Computed values

r²SCAN+D3(BJ) predicts that BeCu3S4 (space group P-43m) has a mean atomic volume of 16.2 Å³ per atom.